compound; symmetry; case; theory; remark; result
N4Ti4U; I4/m; -; DFT-r2SCAN; -; "Wulff-shape surface energy Σγ_hkl A_hkl/ΣA_hkl 1.28 J/m2; surface area fraction of the dominant form on the equilibrium crystal shape 70.3 %; flatness of the crystal's equilibrium form 1; equilibrium crystal shape (ECS) elongation 1.18; formation energy of a 5 nm nanoparticle -1.432 eV per atom"
AgCdInSe3; I-42d; -; r²SCAN+rVV10; -; "Wulff-shape surface energy Σγ_hkl A_hkl/ΣA_hkl 0.49 J/m2; surface area fraction of the dominant form on the equilibrium crystal shape 45 %; flatness of the crystal's equilibrium form 1; equilibrium crystal shape (ECS) elongation 1.08; Wulff shape sphericity Ψ 0.926; formation energy of a 5 nm nanoparticle -0.461 eV per atom"
N2Nb3; Immm; -; r²SCAN+rVV10; -; "Wulff-shape surface energy Σγ_hkl A_hkl/ΣA_hkl 2.15 J/m2; surface area fraction of the dominant form on the equilibrium crystal shape 63 %; flatness of the crystal's equilibrium form 1.02; equilibrium crystal shape (ECS) elongation 1.16; Wulff shape sphericity Ψ 0.85; formation energy of a 5 nm nanoparticle -0.901 eV per atom"
BeGeNb2; Amm2; -; DFT-r2SCAN; -; "Wulff-shape surface energy Σγ_hkl A_hkl/ΣA_hkl 2.42 J/m2; surface area fraction of the dominant form on the equilibrium crystal shape 52.5 %; flatness of the crystal's equilibrium form 1.01; equilibrium crystal shape (ECS) elongation 1.08; Wulff shape sphericity Ψ 0.93; formation energy of a 5 nm nanoparticle -0.199 eV per atom"
alpha-Ta5Si3; I4/mcm; -; DFT-r2SCAN; -; "Wulff-shape surface energy Σγ_hkl A_hkl/ΣA_hkl 2.54 J/m2; surface area fraction of the dominant form on the equilibrium crystal shape 45 %; flatness of the crystal's equilibrium form 1; equilibrium crystal shape (ECS) elongation 1.01; Wulff shape sphericity Ψ 0.96; formation energy of a 5 nm nanoparticle -0.355 eV per atom"
AlB2-type B2Zr; -; -; DFT-r2SCAN; -; "Wulff-shape surface energy Σγ_hkl A_hkl/ΣA_hkl 3.08 J/m2; flatness of the crystal's equilibrium form 1; equilibrium crystal shape (ECS) elongation 1; Wulff shape sphericity Ψ 0.94; formation energy of a 5 nm nanoparticle -0.811 eV per atom"
Gd2O2Te; I4/mmm; face: (0 0 1); DFT-r2SCAN; -; "Wulff-shape surface energy Σγ_hkl A_hkl/ΣA_hkl 0.81 J/m2; surface area fraction of the dominant form on the equilibrium crystal shape 45 %; flatness of the crystal's equilibrium form 1.394; equilibrium crystal shape (ECS) elongation 1; Wulff shape sphericity Ψ 0.90; formation energy of a 5 nm nanoparticle -3.055 eV per atom"
AlNi3O6; R3; -; DFT-r2SCAN; -; "Wulff-shape surface energy Σγ_hkl A_hkl/ΣA_hkl 1.349 J/m2; surface area fraction of the dominant form on the equilibrium crystal shape 58 %; flatness of the crystal's equilibrium form 1.11; equilibrium crystal shape (ECS) elongation 1; Wulff shape sphericity Ψ 0.91; formation energy of a 5 nm nanoparticle -1.494 eV per atom"
SrPt3Cu2; P6/mmm; -; DFT-PBEsol; -; "Wulff-shape surface energy Σγ_hkl A_hkl/ΣA_hkl 1.637 J/m2; surface area fraction of the dominant form on the equilibrium crystal shape 24 %; flatness of the crystal's equilibrium form 1; equilibrium crystal shape (ECS) elongation 1.14; Wulff shape sphericity Ψ 0.97; formation energy of a 5 nm nanoparticle -0.277 eV per atom"
Ruddlesden-Popper O4Sr2Ti; I4/mmm; -; DFT-r2SCAN; -; "Wulff-shape surface energy Σγ_hkl A_hkl/ΣA_hkl 0.956 J/m2; surface area fraction of the dominant form on the equilibrium crystal shape 38 %; flatness of the crystal's equilibrium form 1.24; equilibrium crystal shape (ECS) elongation 1; Wulff shape sphericity Ψ 0.88; formation energy of a 5 nm nanoparticle -3.235 eV per atom"
Fe3Zr; P-4m2; -; DFT-r2SCAN; -; "Wulff-shape surface energy Σγ_hkl A_hkl/ΣA_hkl 2.429 J/m2; surface area fraction of the dominant form on the equilibrium crystal shape 36 %; flatness of the crystal's equilibrium form 1; equilibrium crystal shape (ECS) elongation 1; Wulff shape sphericity Ψ 0.98; formation energy of a 5 nm nanoparticle 0.112 eV per atom"
Ir3Zn; R-3m; -; DFT-PBEsol; -; "Wulff-shape surface energy Σγ_hkl A_hkl/ΣA_hkl 2.21 J/m2; flatness of the crystal's equilibrium form 1.15; equilibrium crystal shape (ECS) elongation 1; Wulff shape sphericity Ψ 0.89; formation energy of a 5 nm nanoparticle 0.211 eV per atom"
NiAs-type SbTi; -; face: (0 0 1); DFT-PBEsol; with most of the surface rearranged; "Wulff-shape surface energy Σγ_hkl A_hkl/ΣA_hkl 1.20 J/m2; surface area fraction of the dominant form on the equilibrium crystal shape 54 %; flatness of the crystal's equilibrium form 1; equilibrium crystal shape (ECS) elongation 1.21; Wulff shape sphericity Ψ 0.95; formation energy of a 5 nm nanoparticle -0.303 eV per atom"
Fe6InN2Zn; C2/m; -; r²SCAN+rVV10; -; "Wulff-shape surface energy Σγ_hkl A_hkl/ΣA_hkl 1.623 J/m2; surface area fraction of the dominant form on the equilibrium crystal shape 41 %; flatness of the crystal's equilibrium form 1.13; equilibrium crystal shape (ECS) elongation 1.04; Wulff shape sphericity Ψ 0.90; formation energy of a 5 nm nanoparticle 0.104 eV per atom"
Zr3Co8Cu; R-3m; -; DFT-r2SCAN; -; "Wulff-shape surface energy Σγ_hkl A_hkl/ΣA_hkl 2.26 J/m2; surface area fraction of the dominant form on the equilibrium crystal shape 25 %; flatness of the crystal's equilibrium form 1.03; equilibrium crystal shape (ECS) elongation 1; Wulff shape sphericity Ψ 0.97; formation energy of a 5 nm nanoparticle 0.073 eV per atom"
Nb2W5; R-3m; face: (0 1 14); DFT-r2SCAN; -; "Wulff-shape surface energy Σγ_hkl A_hkl/ΣA_hkl 3.34 J/m2; flatness of the crystal's equilibrium form 1; equilibrium crystal shape (ECS) elongation 1; Wulff shape sphericity Ψ 0.96; formation energy of a 5 nm nanoparticle 0.374 eV per atom; area fraction of {0 1 14} facets in the Wulff shape 7 %"
Ti3PdZn2; P4/mmm; -; r²SCAN+rVV10; -; "Wulff-shape surface energy Σγ_hkl A_hkl/ΣA_hkl 2.08 J/m2; flatness of the crystal's equilibrium form 1; equilibrium crystal shape (ECS) elongation 1.03; formation energy of a 5 nm nanoparticle -0.090 eV per atom"
HgMg4S5; I4/m; -; DFT-r2SCAN; -; "Wulff-shape surface energy Σγ_hkl A_hkl/ΣA_hkl 0.428 J/m2; surface area fraction of the dominant form on the equilibrium crystal shape 66 %; flatness of the crystal's equilibrium form 1; equilibrium crystal shape (ECS) elongation 1.07; Wulff shape sphericity Ψ 0.81; formation energy of a 5 nm nanoparticle -1.246 eV per atom"
γ-TiAl; P4/mmm; -; DFT-PBEsol; -; "Wulff-shape surface energy Σγ_hkl A_hkl/ΣA_hkl 1.958 J/m2; flatness of the crystal's equilibrium form 1; equilibrium crystal shape (ECS) elongation 1.18; Wulff shape sphericity Ψ 0.94; formation energy of a 5 nm nanoparticle -0.159 eV per atom"
YZrSn; P4/nmm; -; DFT-PBEsol; -; "Wulff-shape surface energy Σγ_hkl A_hkl/ΣA_hkl 1.16 J/m2; surface area fraction of the dominant form on the equilibrium crystal shape 40 %; flatness of the crystal's equilibrium form 1.66; equilibrium crystal shape (ECS) elongation 1; Wulff shape sphericity Ψ 0.88; formation energy of a 5 nm nanoparticle -0.422 eV per atom"
Au2Si2Y; I4/mmm; -; DFT (LDA); -; "Wulff-shape surface energy Σγ_hkl A_hkl/ΣA_hkl 1.19 J/m2; surface area fraction of the dominant form on the equilibrium crystal shape 50 %; flatness of the crystal's equilibrium form 1.208; equilibrium crystal shape (ECS) elongation 1; Wulff shape sphericity Ψ 0.94; formation energy of a 5 nm nanoparticle -0.496 eV per atom"
Dy3Se2Sn; P-3m1; -; r²SCAN+rVV10; -; "Wulff-shape surface energy Σγ_hkl A_hkl/ΣA_hkl 0.75 J/m2; surface area fraction of the dominant form on the equilibrium crystal shape 98 %; flatness of the crystal's equilibrium form 1.013; equilibrium crystal shape (ECS) elongation 1; Wulff shape sphericity Ψ 0.81; formation energy of a 5 nm nanoparticle -1.475 eV per atom"
Ba6GaZn2; I4/mmm; -; r²SCAN+rVV10; -; "Wulff-shape surface energy Σγ_hkl A_hkl/ΣA_hkl 0.45 J/m2; surface area fraction of the dominant form on the equilibrium crystal shape 34 %; flatness of the crystal's equilibrium form 1.54; equilibrium crystal shape (ECS) elongation 1; Wulff shape sphericity Ψ 0.90; formation energy of a 5 nm nanoparticle -0.048 eV per atom"
SSc2; R-3m; -; DFT-r2SCAN; -; "Wulff-shape surface energy Σγ_hkl A_hkl/ΣA_hkl 0.858 J/m2; surface area fraction of the dominant form on the equilibrium crystal shape 88 %; flatness of the crystal's equilibrium form 1.01; equilibrium crystal shape (ECS) elongation 1; Wulff shape sphericity Ψ 0.83; formation energy of a 5 nm nanoparticle -1.210 eV per atom"
MgMnTe2; P-3m1; -; r²SCAN+rVV10; -; "Wulff-shape surface energy Σγ_hkl A_hkl/ΣA_hkl 0.52 J/m2; surface area fraction of the dominant form on the equilibrium crystal shape 38 %; flatness of the crystal's equilibrium form 1; equilibrium crystal shape (ECS) elongation 1.024; Wulff shape sphericity Ψ 0.95; formation energy of a 5 nm nanoparticle -0.651 eV per atom"
cubic NZr; -; -; DFT-PBEsol; -; "Wulff-shape surface energy Σγ_hkl A_hkl/ΣA_hkl 1.637 J/m2; surface area fraction of the dominant form on the equilibrium crystal shape 99 %; flatness of the crystal's equilibrium form 1; equilibrium crystal shape (ECS) elongation 1; formation energy of a 5 nm nanoparticle -1.754 eV per atom"
CY3; C2/m; -; r²SCAN+D4; -; "Wulff-shape surface energy Σγ_hkl A_hkl/ΣA_hkl 1.04 J/m2; surface area fraction of the dominant form on the equilibrium crystal shape 25 %; flatness of the crystal's equilibrium form 1.17; equilibrium crystal shape (ECS) elongation 1.02; Wulff shape sphericity Ψ 0.94; formation energy of a 5 nm nanoparticle -0.049 eV per atom"
Ca4O11Ti4; Pm; -; DFT-r2SCAN; with most of the surface rearranged; "Wulff-shape surface energy Σγ_hkl A_hkl/ΣA_hkl 1.15 J/m2; surface area fraction of the dominant form on the equilibrium crystal shape 22 %; flatness of the crystal's equilibrium form 1.089; equilibrium crystal shape (ECS) elongation 1.05; Wulff shape sphericity Ψ 0.95; formation energy of a 5 nm nanoparticle -3.194 eV per atom"
CdDy3Hg4; P4/mmm; -; r²SCAN+rVV10; -; "Wulff-shape surface energy Σγ_hkl A_hkl/ΣA_hkl 1.09 J/m2; surface area fraction of the dominant form on the equilibrium crystal shape 27 %; flatness of the crystal's equilibrium form 1.055; equilibrium crystal shape (ECS) elongation 1; Wulff shape sphericity Ψ 0.95; formation energy of a 5 nm nanoparticle -0.293 eV per atom"
Pb2ZrTiO6; I4mm; -; DFT-r2SCAN; -; "Wulff-shape surface energy Σγ_hkl A_hkl/ΣA_hkl 0.895 J/m2; equilibrium crystal shape (ECS) elongation 1"
HfSi; Cmcm; -; DFT-r2SCAN; -; "Wulff-shape surface energy Σγ_hkl A_hkl/ΣA_hkl 1.692 J/m2; surface area fraction of the dominant form on the equilibrium crystal shape 72 %; flatness of the crystal's equilibrium form 1.03; equilibrium crystal shape (ECS) elongation 1.14; Wulff shape sphericity Ψ 0.89; formation energy of a 5 nm nanoparticle -0.614 eV per atom"
AuInTe2; I-42d; -; r²SCAN+rVV10; -; "Wulff-shape surface energy Σγ_hkl A_hkl/ΣA_hkl 0.33 J/m2; flatness of the crystal's equilibrium form 1; equilibrium crystal shape (ECS) elongation 1.29; Wulff shape sphericity Ψ 0.91; formation energy of a 5 nm nanoparticle -0.154 eV per atom"